First-principles data

Crystal; Space group; Case; Functional; Remark; Result
orthorhombic HfZr2N3; Immm; (010) surface, 4.5 Å slab; r²SCAN; -; "mean distance to the nearest neighbour 2.216 Å; distance between the film's outermost nuclei 2.364 Å; shortest distance between two atoms 2.162 Å"
tetragonal Ga4AlN5; I-4; (100) surface, 7.1 Å slab; PBE; doubtful: it includes the strain energy of another functional's geometry; surface energy 3.30 J/m²
trigonal YSc2N3; P-3m1; neutral vacancy on the Sc sublattice (site 2 of 3), relative to the pure elements, supercell of 36 atoms; PET-OMat-S (machine-learned potential); -; formation energy 9.18 eV
monoclinic Ti3Cr3S; Cm; -; LDA; -; density of states within about 0.2 eV of the Fermi level 0.781 states/eV per atom